MgCd3Te4 in P2_1/m
functional: r2SCAN meta-GGA
average nearest-neighbor distance at the 6-coordinate Te site: 3.046 Å

Pd3PtCu4 in P4/mmm, P4/mmm ordered phase, 50% dissimilar pairs
functional: DFT (PBEsol)
cell volume per atom: 13.0 Å3/atom

K5CuSb2 in R-3m
functional: HSE06 hybrid DFT
computed band gap: 1.36 eV

Mg3Hg2Se5 in I-4m2, (001) biaxial strain, ε_∥ = +1.5%, ε_⊥ = 0
functional: HSE06 hybrid DFT
computed band gap: 1.38 eV